{"compound": "La5Cd2Sn", "space_group": "I4/mcm", "system": "-1.2% biaxial strain in the (001) plane", "method": "WC", "N(E) within ~0.4 eV of E_F [states/eV per atom]": 1.386}
{"compound": "MgGaSbS", "space_group": "R3m", "system": "lattice parameters set to CdGaSbS values", "method": "WC", "calculated lowest direct band-gap energy E_dir [eV]": 0.756}
{"compound": "epsilon-Au3In", "system": "under biaxial strain of +0.75% in the (001) plane", "method": "SOGGA", "N(E) within ~0.2 eV of E_F [states/eV per atom]": 0.312, "mean in-plane stress σ_∥ (positive = tensile) [GPa]": 1.068}
{"compound": "La2Ru2GaSi", "space_group": "P4mm", "system": "lattice parameters set to La2Ru2SnSi values", "method": "PBEsol", "calculated bandgap [eV]": 0.00}
{"compound": "AgHg2InS4", "space_group": "Pmn21", "method": "r2SCAN", "electron effective mass [m_0]": 0.06}
{"compound": "TiNbSi4", "space_group": "C2/m", "system": "(001) in-plane biaxial strain of +3%, no out-of-plane cell relaxation", "method": "r2SCAN", "remark": "doubtful", "E_strained − E_unstrained [meV atom⁻¹]": 23.44}
{"compound": "TaFeTe2", "space_group": "P3m1", "system": "collinear up-up-down state", "method": "MVS", "calculated bandgap [eV]": 0.00}
{"compound": "SrHOCl", "space_group": "P63mc", "system": "under biaxial strain of +1.5% in the (11-20) plane", "method": "MS-PBEl", "electron effective mass [m_0]": 0.44}
{"compound": "MgZnO2", "space_group": "I-42d", "system": "under biaxial strain of +1.5% in the (001) plane", "method": "PBEsol", "hole eff. mass (directional harmonic avg.) [m_0]": 0.903, "E_strained − E_unstrained [meV atom⁻¹]": 1.483, "mean in-plane stress σ_∥ (positive = tensile) [GPa]": 1.350}
{"compound": "Ta2Ru4CoNi", "space_group": "P4/mmm", "system": "ε_[001] = -2%, uniaxial", "method": "r2SCAN", "avg. transverse strain ε_T [%]": 0.854}
{"compound": "TlTaF6", "space_group": "R-3m", "method": "PBEsol", "formation energy per atom [eV per atom]": -2.88}
{"compound": "CdHg3STe3", "space_group": "Pmm2", "method": "HSE06", "calculated lowest direct band-gap energy E_dir [eV]": 0.187}
{"compound": "CrMn2AlB4", "space_group": "Pmmm", "method": "PBEsol", "Debye temperature derived from elastic moduli [K]": 864.3}
{"compound": "BaCa3Se4", "space_group": "Cmmm", "system": "lattice parameters set to BaCa3S4 values", "method": "r2SCAN", "Debye temperature derived from elastic moduli [K]": 322.8}
{"compound": "Ti2CN", "space_group": "P-3m1", "method": "r2SCAN", "N(E) within ~0.4 eV of E_F [states/eV per atom]": 0.302}
{"compound": "Co2Pt3Pd2", "space_group": "C2/m", "system": "spins alternating (010) planes", "method": "vdW-DF-C09", "total magnetic moment per atom [μ_B/atom]": 0.00}